Calculated properties

- Sc8CO7 (space group Fm-3m): DFT (r2SCAN) V/N 11.2 Å³/atom
- Ti2CH2 (space group P-3m1): optB86b-vdW V/N 8.3 Å³/atom
- hexagonal TiCu2 (space group P6/mmm, No. 191): optB86b-vdW V/N 13.1 Å³/atom
- rhombohedral Zr4Ti4Re (space group R3, No. 146): DFT (r2SCAN) V/N 19.6 Å³/atom